r2SCAN meta-GGA gives the (11-24) twin boundary in WC-type TaN a d_min(N-N) of 2.64 angstrom, a shortest nitrogen-tantalum distance of 1.99 angstrom and a d_min(Ta-Ta) of 2.78 angstrom.